[r2SCAN+rVV10] C16H8Br6IS12 [P-1, No. 2]: colour CIELAB (L*) = 48, colour CIELAB (a*) = -4, colour CIELAB (b*) = -4, colour CIELAB (C*) = 5
[r2SCAN+rVV10] As1 Ba4 Cl1 I2 [P2/m, No. 10]: colour CIELAB (L*) = 40, colour CIELAB (a*) = -16, colour CIELAB (b*) = -10, colour CIELAB (C*) = 18
[r2SCAN] V2RhIr3 [Cmmm]: colour CIELAB (L*) = 86, colour CIELAB (a*) = 0.00, colour CIELAB (b*) = -1, colour CIELAB (C*) = 1
[r2SCAN] La3PdIn5 [P-62m]: colour CIELAB (L*) = 80, colour CIELAB (a*) = 2, colour CIELAB (b*) = 2, colour CIELAB (C*) = 3
[r2SCAN] Ca1 Mg9 Sr2 [R-3m, No. 166]: colour CIELAB (L*) = 87, colour CIELAB (a*) = 2, colour CIELAB (b*) = 0.00, colour CIELAB (C*) = 2
[r2SCAN] Ir2 La6 N1 Rh1 [R3, No. 146]: colour CIELAB (L*) = 72, colour CIELAB (a*) = -2, colour CIELAB (b*) = 1, colour CIELAB (C*) = 3
[r2SCAN] Ag4Au4Te [I4/mmm]: colour CIELAB (L*) = 83, colour CIELAB (a*) = -1, colour CIELAB (b*) = 2, colour CIELAB (C*) = 2
[r2SCAN] B2 Ta3 [P4/mbm, No. 127]: colour CIELAB (L*) = 77, colour CIELAB (a*) = 0.00, colour CIELAB (b*) = 2, colour CIELAB (C*) = 2
[r2SCAN] C1 Ta1 V1 [P3m1, No. 156]: colour CIELAB (L*) = 77, colour CIELAB (a*) = -1, colour CIELAB (b*) = 1, colour CIELAB (C*) = 1
[r2SCAN] SrCaSi [P-62m]: colour CIELAB (L*) = 76, colour CIELAB (a*) = -2, colour CIELAB (b*) = 3, colour CIELAB (C*) = 4
[r2SCAN] Ca1 In1 Pd4 [F-43m, No. 216]: colour CIELAB (L*) = 84, colour CIELAB (a*) = -3, colour CIELAB (b*) = 2, colour CIELAB (C*) = 4
[r2SCAN] Ir1 La2 Sn8 [P4/mmm, No. 123]: colour CIELAB (L*) = 84, colour CIELAB (a*) = 0.00, colour CIELAB (b*) = 1, colour CIELAB (C*) = 1